Simulation summary

A sheet of GaBNP [C2/m] (5 layers) was studied in DFT (LDA), where its ionization potential equals 5.78 eV.

Within DFT-PBEsol, the (110) facet of wolframite-type MgMoO₄ (d_slab = 7.2 Å) is found to have an ionization potential of 7.43 eV.

Within DFT-HSE06, a neutral F-site vacancy (VF) (site 3 of 3) in a sheet of MgSb₂F₈ (33-atom supercell) (remark: doubtful) is found to have an ionization potential of 5.35 eV.

The (101) facet of tetragonal Rb₂PdI₆ [I4/m, no. 87] (d_slab = 19.0 Å) was studied in DFT-PBEsol, where its ionization potential equals 5.38 eV.

The (010) surface of YNbO4 [P2/c] (16.2 Å film) was studied in r²SCAN+D3(BJ), where its ionization potential equals 7.35 eV.

Within HISS, a (001) thin film of LiCaAs (thickness ≈ 8 Å, Ba substituted for the outermost Ca) is found to have an ionization potential of 1.97 eV.

The (010) facet of monoclinic Cs₂Al₂P₂S [C2/m, no. 12] (d_slab = 9.9 Å) was studied in HISS+SOC, where its ionization potential equals 4.25 eV.

Within DFT-PBEsol, the (112̄0) facet of rhombohedral InGa₃PAs₃ [R3m, no. 160] (d_slab = 4.0 Å) is found to have an ionization potential of 5.30 eV.

The (100) facet of monoclinic Ba₂GaSnAs [P2₁/m, no. 11] (d_slab = 22.6 Å) was studied in DFT-HSE06, where its ionization potential equals 3.05 eV.

The (010) surface of Pb3SSe2 [P21/m] (6.4 Å film) was studied in TASK, where its ionization potential equals 4.57 eV.

The (010) facet of orthorhombic ordered Cd₀.₇₅Zn₀.₂₅Te [Pmc2₁, no. 26] (d_slab = 15.6 Å) was studied in SOGGA, where its ionization potential equals 5.14 eV.

The (100) facet of tetragonal UPAs [P4/nmm, no. 129] (d_slab = 3.8 Å) was studied in DFT-PBEsol, where its ionization potential equals 5.37 eV.

As measured, ZnO (P63mc) has an ionisation energy of 7.92 eV. Within r²SCAN+D3(BJ)-ATM, the (11-20) surface of ZnO [R3m] (8.1 Å film) is found to have an ionization potential of 6.13 eV.

Within DFT-HSE06, the (11-20) surface of InAsF6 [R-3] (3.8 Å film) is found to have an ionization potential of 8.73 eV.

A nanosheet of rhombohedral BSe [R3̄m, no. 166] (N = 4 layers) was studied in mTASK, where its ionization potential equals 5.01 eV.

A (101̄0) thin film of Rb₂O (thickness ≈ 14 Å, Cs substituted for the outermost Rb) was studied in DFT-r2SCAN, where its ionization potential equals 1.82 eV.

Within DFT-HSE06, the (100) facet of tetragonal GaAl₂AsSb₂ [I4̄m2, no. 119] (d_slab = 8.5 Å) is found to have an ionization potential of 5.17 eV.

The (010) facet of monoclinic Na₂CrF₄ [P2₁/c, no. 14] (d_slab = 9.4 Å) was studied in DFT-HSE06, where its ionization potential equals 4.39 eV.

A nanosheet of MgAl₂Se₄ was studied in mBEEF, where its ionization potential equals 5.42 eV.

Within vdW-DF-cx, a nanosheet of ordered In₀.₅Ga₀.₅Te (remark: doubtful) is found to have an ionization potential of 5.31 eV.

The (110) surface of CaBiO2I [Cmcm] (10.5 Å film) was studied in DFT-PBEsol, where its ionization potential equals 5.24 eV.

A nanosheet of monoclinic RhGaSe₃ [P2₁/m, no. 11] (1-layer-thick film) was studied in DFT (LDA), where its ionization potential equals 5.68 eV.

Within DFT-r2SCAN, the (010) surface of Lu2S2Te [Immm] (13.1 Å film) is found to have an ionization potential of 5.65 eV.

Within DFT-PBEsol, a nanosheet of Bi₂STeI₂ (remark: doubtful) is found to have an ionization potential of 6.08 eV.

Within HSE12s, a (100) thin film of Ba₂CdB₂O₆ (thickness t ≈ 8 Å) is found to have an ionization potential of 5.36 eV.

The (101̄0) facet of beta-TeO₃ (d_slab = 5.7 Å) was studied in DFT-HSE06, where its ionization potential equals 9.79 eV.

Within rev-vdW-DF2, the (110) surface of MgGeN2 [I-42d] (6.6 Å film) is found to have an ionization potential of 5.47 eV.

Within DFT-HSE06, the (001) surface of K2Na2ThO4 [C2/m] (7.1 Å film) is found to have an ionization potential of 3.36 eV.

Within DFT-HSE06, a sheet of CoO8Cl2 [R-3] (1 layer) is found to have an ionization potential of 9.30 eV.

Within DFT-PBEsol, the (101̄1) facet of trigonal SrMn₂F₆ [P3̄1m, no. 162] (d_slab = 14.0 Å) is found to have an ionization potential of 4.45 eV.

Within mTASK, the (110) facet of tetragonal ordered GaP₀.₅Sb₀.₅ [I4̄2d, no. 122] (d_slab = 16.3 Å) is found to have an ionization potential of 4.99 eV.

Within DFT-r2SCAN, the (001) surface of CaFeGe2O6 [C2/c] (7.8 Å film) is found to have an ionization potential of 3.79 eV.